## (110)-oriented tetragonal Au5LaY4 surface (P4/mmm), 7.5 Å thin film
r2SCAN+SOC results
computed band gap: 0.0 eV

## (100)-oriented tetragonal Fe2GaNi surface (I4/mmm), 5.2 Å thin film
HSE results
computed band gap: 0.0 eV

## HfTi3O8 (Immm)
HSE results
computed band gap: 3.6 eV

## SrPdIn (P-62m), (10-10) surface, 13.0 Å film
HSE results
computed band gap: 0.0 eV

## Pt4Cu3AgBi8 (P-3m1)
r²SCAN results
computed band gap: 0.0 eV

## (101)-oriented tetragonal AgAu4Ni surface (P4/mmm), 11.1 Å thin film
HSE results
computed band gap: 0.0 eV

## (010)-oriented orthorhombic ordered Cd0.5Zn0.5S surface (Pmc2_1), 13.8 Å thin film
GW (G₀W₀@PBEsol) results
computed band gap: 3.0 eV

## (001)-oriented tetragonal Pd2Te surface (I4/mmm), 16.5 Å thin film
HSE results
computed band gap: 0.0 eV